compound & method & remark & electron barrier [eV] & hole barrier [eV] \\
\hline
Ca5Si3 on Si(110), with segregated S & r²SCAN with HSE06 band edges & this method failed its lab check & 0.68 & 0.44 \\